According to vdW-DF-C09, LiFeNbO4 (space group Imma) (+3% shear strain between [100] and [010]) has a maximum spin magnetic moment on a single atom of 3.582 Bohr magnetons.
In experiments on FeS (phase not stated), the density is 4.84 g/cm³ (293 K). At the DFT-PBEsol level, FeS (space group Fm-3m) (remark: not the ground state) shows a ρ of 5.502 g/cm3, a mean distance to the closest neighbouring atom of 2.367 angstrom, a length of lattice vector a of 4.735 angstrom and an average distance from the Fe site to its 6 nearest neighbors of 2.367 angstrom.
According to DFT-PBEsol, MnFe4Pt2Pd3 (space group Pm) (remark: doubtful: it includes the strain energy of another functional's geometry) has a ΔHf of -0.1 eV per atom.
According to PET-OMat-S (machine-learned potential), RhCo2Ni (space group P4/mmm) has a bulk modulus B0 of 123 GPa.
At the DFT-PBEsol level, MgSiPAs (space group R3m) (+3% (0001) biaxial strain, out-of-plane dimension fixed) (remark: doubtful) shows a strain energy of 13.78 meV/atom.
According to DFT-PBE, GaSc3O6 (space group R-3) has a computed min. direct gap of 4.363 eV.
According to DFT (r2SCAN), fluorite-type CoSi2 (space group Fm-3m) (-2% biaxial strain in the (001) plane) has a DOS within ~0.2 eV of EF of 0.322 states/eV per atom, a mean Fermi velocity ⟨vF⟩ of 7.790 10⁵ m/s, a strain energy of 7.378 meV/atom and an avg. in-plane stress (+ = tension) of -4.748 GPa.
As measured, HfO2 (Fm-3m) has a density of 10.3 g/cm³ (fluorite, high-temperature phase). According to DFT (r2SCAN), cubic HfO2 has a ρ of 10.96 g/cm3.
At the PET-MAD-S 1.6 (machine-learned potential) level, fresnoite (Ba2TiSi2O8) (biaxially strained by -0.75% in the (100) plane) shows a strain energy of 0.705 meV/atom and an avg. in-plane stress (+ = tension) of -1.046 GPa.
At the DFT-PBEsol level, InAsF4 (space group Cmmm) (on the lattice of AgAsF4) shows a DOS within ~0.2 eV of EF of 0.112 states/eV per atom.
At the AM05 level, Be3ZnO3Se (space group Pm) (remark: doubtful; without LO-TO splitting) shows an ω_max(Γ) of 842 cm^-1.
According to DFT-PBEsol, ZnZrO2Se (space group P4/mmm) has a volume per atom of 18 Å³ per atom.
According to DFT-PBEsol, SrCdF4 (space group P4/mmm) (remark: doubtful) has a directional harmonic mean hole mass ⟨1/mh*⟩⁻¹ of 1.918 m_0.
According to DFT-PBEsol, ordered Hf0.5Zr0.5C (space group P4/mmm) (under uniaxial strain of -1.2% in the [001] direction) has a DOS within ~0.2 eV of EF of 0.143 states/eV per atom, a strain energy of 2.877 meV/atom and a uniaxial tensile stress (negative in compression) of -6.107 GPa.
At the PET-OMat-S (machine-learned potential) level, Si4Ge3C (space group P-43m) (biaxially strained by +1% in the (111) plane) shows a volume per atom of 19 Å³ per atom.
At the HSE06@PBE level, PbCdF4 (space group P4/mmm) (+3% uniaxial strain along [110]) shows a computed min. direct gap of 5.016 eV.